1. perovskite LaLuO3, (001) film at -2% biaxial strain, space group P21/m: r2SCAN+rVV10 (remark: not checked against measurements) mean lanthanum–ligand distance 2.475 Å, shortest bond distance involving lanthanum 2.347 Å, effective coordination number of La 5.9, maximum atomic displacement of La relative to its ideal position 0.30 Å, mean lutetium–ligand distance 2.171 Å, shortest bond distance involving lutetium 2.142 Å